[PBEsol] ordered In0.75Ga0.25Sb0.75P0.25 (space group R3m, no. 160): highest Γ-point phonon frequency of the simulation cell = 281.9 cm-1, alloy formation enthalpy from the P-43m parent compounds In3GaP4 and In3GaSb4 = 35.89 meV atom⁻¹
[PBE] rock-salt strontium selenide: highest Γ-point phonon frequency of the simulation cell = 140.1 cm-1
[PBE] TiGeO4 (space group I41md, no. 109): highest Γ-point phonon frequency of the simulation cell = 780.8 cm-1
[Stillinger-Weber (force field)] ordered HgTe0.5Se0.5 (space group P-4m2, no. 115): highest Γ-point phonon frequency of the simulation cell = 205.3 cm-1, alloy formation enthalpy from the F-43m parent compounds HgSe and HgTe = 8.210 meV atom⁻¹